DFT results

Crystal, Case, Theory, Remark, Result
amorphous InGaZnO4 (a-InGaZnO4), "O atom (of a hydroxyl; neighbours In at 2.23 Å (which has 5 O), In at 2.28 Å (6 O), In at 2.52 Å (6 O); H at 0.974 Å; 0.97 Å from the defect) at interstitial H (charge +1; as a hydroxyl; nearest metals In at 2.4 Å, In at 2.6 Å, Ga at 2.9 Å, In at 3.0 Å and Ga at 3.1 Å), 1 eV broadening, energies calibrated against the measured ZnO peak", LAK with a full core hole on r2SCAN geometries, not checked against measurements; a learned potential made the glass, maximum cross-section σ_max of the 1st of 2 O K-edge absorption peaks 1.66 Mb; O K-edge absorption cross section at the 2nd of 2 peaks 0.77 Mb
non-crystalline In–Ga–Zn oxide with [In]:[Ga]:[Zn] = 2:1:1, "O atom (neighbours Ga at 1.80 Å (which has 4 O), Ga at 1.81 Å (4 O), In at 2.60 Å (6 O)), quenched sample no. 2, free of defects, convolved with a 1 eV broadening function, energies calibrated on the observed peak of ZnO", r2SCAN with half a core hole, not checked against measurements; a learned potential made the glass, maximum cross-section σ_max of the 1st of 3 O K-edge absorption peaks 1.18 Mb; O K-edge absorption cross section at the 2nd of 3 peaks 0.90 Mb; O K-edge XANES peak cross-section (peak 3 of 3) 0.60 Mb